Computed values

formula & symmetry & functional & result \\
\hline
Na$_2$Ti$_6$C$_3$O$_6$ & C2/m, No. 12 & r²SCAN & incompressibility 131 GPa \\
Cs$_8$PtSn$_7$I$_8$O$_{48}$ & P312, No. 149 & r²SCANh & calculated bandgap energy 3.46 eV \\